First-principles data

With PBEsol ΔSCF on r²SCAN+rVV10 geometries, we obtain for a surface Ru atom (bonded to 9 Ru, and to 2 N of the adsorbate; level with the adsorbate-free surface's top heavy atom) beside intact adsorbed N2O on bare Ru(0001) (coverage 0.99 per nm²) (remark: at best metastable, as a reacted form is lower) a Ru 3d5/2 core-electron binding energy (CEBE) from E_F on a scale anchored to one measured line of 279.90 eV and a Ru 3d5/2 BE shift from the substrate signal of -0.09 eV.
With RPBE ΔSCF on r²SCAN+rVV10 geometries, we obtain for a surface Ru atom (bonded to 6 Al and 4 Ru, and to Cl and Al of the adsorbate; 0.1 Å above the adsorbate-free surface's top heavy atom; one of 2 alike) beside intact adsorbed AlMeCl2 on pristine RuAl(110) (θ = 1.00 nm⁻²) (remark: its lab check passed, but had no case like this; its calibration, in a metal, may not carry over; at best metastable, as a reacted form is lower) a Ru 3d5/2 core-electron binding energy (CEBE) from E_F on a scale anchored to one measured line of 278.83 eV.